Simulation summary

compound  space group  method  remark  E<sub>mix</sub> (ref. LiAg and LaAg, both Pm-3m) [meV/atom]
Ag<sub>4</sub>LaLi<sub>3</sub>  Im-3m, No. 229  PET-OMAD-S (machine-learned potential)  doubtful: the cell and its end members may not have kept one structure  198.6